r²SCAN+rVV10 predicts that the band of the O-H stretch of OH bonded to Hf (one mode per cell) at the reacting site before the step O-H* + MoO2Cl2 → O-MoO2Cl* + HCl on hydroxyl-terminated monoclinic HfO2(-111) with 2.3 terminal and 2.3 bridged OH per nm² (in-plane cell area of 1.3 nm²) (remark: such values missed their lab check in r2SCAN+rVV10) has an ω_harm of 3809 cm-1, an anharmonic frequency (Morse estimate) of 3623 cm-1 and a harmonic wavenumber after deuteration (H → D) of 2772 cm-1.

ωB97X-D3(BJ) gives gaseous SiOF⁻ (singlet, anion of: fluorooxosilicon) a mode 1 harmonic frequency (3 modes sorted low to high) of 346 cm-1, a mode 2 harmonic frequency (3 modes sorted low to high) of 655 cm-1 and a mode 3 harmonic frequency (3 modes sorted low to high) of 1138 cm-1.

r2SCAN predicts that the zinc–hydrogen complex (Zn_Ga–H_i) in InGaZnO4 (indium gallium zinc oxide) (P2/m, monoclinic) (Ga and Zn ordered in rows, charge 0, Cs symmetry, local vibrational mode: the highest of 3, mainly a stretch of O-H) (remark: rough, as the stretch pulls hard on its neighbours) has a harmonic vibrational wavenumber of 3563 cm-1, a wavenumber ν̃ in the harmonic approximation for ²H on the defect's H site of 2590 cm-1 and a harmonic frequency ω with an O atom 0.97 Å away from the defect's H labeled as ¹⁸O instead of ¹⁶O of 3552 cm-1.

PBEsol gives the band of the antisymmetric Ge-Si stretch of SiH2 bonded to two Ge (one mode per cell) at the reacting site after the step SiH2(g) → SiH2* (at the two atoms of one dimer (bare Ge and bare Ge)) on clean Si(001)-2×1 (2.4 nm² cell) (remark: the product may have lower forms; less sure, as it couples to atoms that were held) an ω_harm of 305 cm-1.

HSE06 at r²SCAN's lattice predicts that the carbon–germanium complex (C_O–Ge_Ga) in monoclinic gallia (charge -1, at a 4-fold site of O and a 4-fold site of Ga, Cs symmetry, local vibrational mode: the only one, mainly a stretch of Ge-C) (remark: its lab check passed, but had no case like this) has a harmonic vibrational wavenumber of 955 cm-1.

ωB97X-D3(BJ) gives gaseous CrO2F⁻ (triplet, anion of: fluorodioxochromium) a mode 1 harmonic frequency (6 modes sorted low to high) of 196 cm-1, a mode 2 harmonic frequency (6 modes sorted low to high) of 221 cm-1, a mode 3 harmonic frequency (6 modes sorted low to high) of 312 cm-1, a mode 4 harmonic frequency (6 modes sorted low to high) of 590 cm-1, a mode 5 harmonic frequency (6 modes sorted low to high) of 989 cm-1 and a mode 6 harmonic frequency (6 modes sorted low to high) of 994 cm-1.

r2SCAN gives the aluminum–hydrogen complex (Al_Y–H_i) in cubic yttrium(III) oxide (Ia-3, cubic) (charge +1, C1 symmetry, local vibrational mode: the 2nd highest of 6, a bend or wag of H across its bond to O) (remark: the structure may be metastable in r2SCAN) a harmonic vibrational wavenumber of 1014 cm-1 and a wavenumber ν̃ in the harmonic approximation for ²H on the defect's H site of 741 cm-1.

RPBE at r²SCAN's lattice predicts that P on Si's site next to interstitial C in 4H-SiC (P63mc) (4H polytype, charge -1, C1 but nearly Cs symmetry, local vibrational mode: the highest of 3, an asymmetric C-C-P stretch) has a harmonic vibrational wavenumber of 1383 cm-1.

r2SCAN predicts that interstitial nitrogen (N_i) in wurtzite gallium(III) nitride (charge -1, Cs symmetry, local vibrational mode: the 2nd highest of 5, mostly of atoms other than the defect's N) has a harmonic vibrational wavenumber of 916 cm-1 and a harmonic frequency with ¹⁵N substituted for ¹⁴N at an N site 1.45 Å from the defect N atom of 889 cm-1.

ωB97X-D3(BJ) predicts that gaseous SbF2Br (name: bromodifluoroantimony) has a mode 1 harmonic frequency (6 modes sorted low to high) of 143 cm-1, a mode 2 harmonic frequency (6 modes sorted low to high) of 165 cm-1, a mode 3 harmonic frequency (6 modes sorted low to high) of 219 cm-1, a mode 4 harmonic frequency (6 modes sorted low to high) of 286 cm-1, a mode 5 harmonic frequency (6 modes sorted low to high) of 637 cm-1 and a mode 6 harmonic frequency (6 modes sorted low to high) of 654 cm-1.

RPBE at r²SCAN's lattice gives a substitutional silicon impurity at the zinc site (Si_Zn) in wurtzite zinc(II) oxide (charge +2, C3v symmetry, local vibrational mode: the 2nd highest of 3, mainly a stretch of O-Si) (remark: its lab check passed, but had no case like this) a harmonic vibrational wavenumber of 817 cm-1.

r2SCAN gives the boron–lithium complex (B_Si–Li_i) in low quartz (silicon dioxide) (charge 0, C1 but nearly C2 symmetry, local vibrational mode: the 2nd highest of 4, mostly of atoms other than the defect's B, in a phonon gap) (remark: its lab check passed, but had no case like this) a harmonic vibrational wavenumber of 961 cm-1.

rev-vdW-DF2 gives the band of the Al-N stretch of NH2 bonded to Al (mixed with the motion of the slab's own bonds; one mode per cell) at the reacting site after the step N-H* + SiMe3(NMe2) → N-SiMe3* + HNMe2 on AlN(10-10), with one NH2 on each top Al and one H on each top N (0.9 nm² cell) (remark: the product may have lower forms) an ω_harm of 705 cm-1.

ωB97X-D3(BJ) predicts that gaseous AlH2⁻ (singlet, anion of: aluminium dihydride) has a mode 1 harmonic frequency (3 modes sorted low to high) of 823 cm-1, a mode 2 harmonic frequency (3 modes sorted low to high) of 1475 cm-1 and a mode 3 harmonic frequency (3 modes sorted low to high) of 1482 cm-1.

HSE06 at r²SCAN's lattice gives B on Si's site next to interstitial H in HfSiO4 (I41/amd) (charge 0, C1 symmetry, local vibrational mode: the 2nd highest of 4) (remark: its lab check passed, but had no case like this) a harmonic vibrational wavenumber of 1241 cm-1.

r²SCAN+rVV10 predicts that the band of the Ge-O stretch of OH bonded to Ge and Hf (one mode per cell) at the reacting site after the step O-H* + HfCl4 → O-HfCl3* + HCl on Ge(100)-(2×1), with one OH and one H on each dimer, and every OH on the same side of the row (1.3 nm² cell) (remark: the product may have lower forms) has an ω_harm of 503 cm-1 and a harmonic wavenumber after deuteration (H → D) of 500 cm-1.